Simulation summary

Crystal	Symmetry	Case	Functional	Remark	Result
4H-SiC	-	La<sub>C</sub>, 4H, La on the C(h) site, relaxed off-center, q = +2, 1 unpaired electron, 1×10²⁰ cm⁻³, no free-carrier scattering	PBEsol (partly with r2SCAN force constants) + T-matrix and Boltzmann transport	the same calculation in r2SCAN missed its lab check on dopants that give free carriers; the defect's scattering is probably a little low; leaves out scattering by the defect's spin or reorientation; from a small supercell, whose images affect the defect strongly; sensitive to a small gap between the defect's levels	average rate of phonon scattering by defects at 2 THz 14 ns⁻¹; average rate of phonon scattering by defects at 3 THz 370 ns⁻¹; average rate of phonon scattering by defects at 4 THz 150 ns⁻¹; average rate of phonon scattering by defects at 6 THz 100 ns⁻¹; average rate of phonon scattering by defects at 8 THz 200 ns⁻¹; average rate of phonon scattering by defects at 12 THz 200 ns⁻¹
wurtzite AlN	P6<sub>3</sub>mc	Cr<sub>Al</sub>, 1 × 10^20 defects per cm^3, each with charge -1 and 4 unpaired electrons, no phonon scattering by free carriers	HSE06 (partly with r2SCAN force constants) + T-matrix and Boltzmann transport	the same calculation in r2SCAN missed its lab check on dopants that give free carriers; the defect's scattering is probably a little low; leaves out scattering by the defect's spin or reorientation	average rate of phonon scattering by defects at 2 THz 1.5 ns⁻¹; average rate of phonon scattering by defects at 3 THz 18 ns⁻¹; average rate of phonon scattering by defects at 4 THz 330 ns⁻¹; average rate of phonon scattering by defects at 6 THz 110 ns⁻¹; average rate of phonon scattering by defects at 8 THz 93 ns⁻¹; average rate of phonon scattering by defects at 12 THz 110 ns⁻¹
ZnInGaO4	R3m	Pt on In's site, ordered model, charge +1, no free-carrier scattering, 1e20 defects/cm³	HSE06 (partly with r2SCAN force constants) + T-matrix and Boltzmann transport	the same calculation in r2SCAN missed its lab check on dopants that give free carriers; the defect's scattering is probably a little low; the real, disordered material conducts heat much less well	average rate of phonon scattering by defects at 0.5 THz 0.016 ns⁻¹; average rate of phonon scattering by defects at 1 THz 0.23 ns⁻¹; average rate of phonon scattering by defects at 1.5 THz 1.2 ns⁻¹
B3 AlP	-	Sn<sub>P</sub>, 1 × 10^20 defects per cm^3, each with charge +1 and 2 unpaired electrons, no phonon scattering by free carriers	r2SCAN + T-matrix and Boltzmann transport	this method missed its lab check on dopants that give free carriers; the defect's scattering is probably a little low; leaves out scattering by the defect's spin or reorientation; rough, as its electronic state depends on the k-points	average rate of phonon scattering by defects at 1 THz 5.1 ns⁻¹; average rate of phonon scattering by defects at 1.5 THz 240 ns⁻¹; average rate of phonon scattering by defects at 2 THz 230 ns⁻¹; average rate of phonon scattering by defects at 3 THz 180 ns⁻¹; average rate of phonon scattering by defects at 4 THz 150 ns⁻¹; average rate of phonon scattering by defects at 6 THz 160 ns⁻¹
β-Ga<sub>2</sub>O<sub>3</sub>	-	Ni<sub>Ga</sub>, octahedrally coordinated Ga site, q = +1, defect density 1e20 cm⁻³, without phonon-carrier scattering	HSE06 (partly with r2SCAN force constants) + T-matrix and Boltzmann transport	the same calculation in r2SCAN missed its lab check on dopants that give free carriers; the defect's scattering is probably a little low; the change in the bonds probably reaches beyond the atoms calculated; the longest shear waves are probably too slow	average rate of phonon scattering by defects at 1 THz 0.11 ns⁻¹